Simulation summary

Task: estimate the r²SCAN result for a neutral Sc vacancy in ScMn6Ge6 (P6/mmm) (Sc-rich).
Answer: defect formation energy 3.5 eV

Task: estimate the r2SCAN+rVV10 result for the neutral Va(Se) defect in As1 Se3 Si1 (No. 148) (Se-rich).
Answer: defect formation energy 2.0 eV

Q: What does r²SCAN give for the neutral Va(Co) defect in skutterudite CoSb3 (Co-rich)?
A: The defect formation energy is 2.5 eV.

Task: estimate the r2SCAN+rVV10 result for the neutral Va(Mg) defect in ordered Mg0.25Hg0.75S (No. 215) (Mg-rich).
Answer: defect formation energy 5.0 eV